DFT results

We ran DFT (r2SCAN) on TiTaWGeC2 (P63mc) and found that its cell volume per atom is 12 A^3/atom.
When V2CrC3 (P-6m2) is calculated with DFT (r2SCAN), the cell volume per atom is 9 A^3/atom.
When Be3Ir4Si (I4/mmm) is calculated with DFT (r2SCAN), the cell volume per atom is 11 A^3/atom.
When NH4NaLi2Lu3Be2F17 (P31c) is calculated with DFT (r2SCAN), the cell volume per atom is 11 A^3/atom.
When ScB3 (Pmma) is calculated with DFT (r2SCAN), the cell volume per atom is 9 A^3/atom.
We ran DFT (r2SCAN) on eta-Co2Ti4O and found that its cell volume per atom is 13 A^3/atom.
We ran DFT (r2SCAN) on Al2Ni2TaSc (Cmc21) and found that its cell volume per atom is 14 A^3/atom.
We ran DFT (r2SCAN) on Hf2InB (P63/mmc) and found that its cell volume per atom is 19 A^3/atom.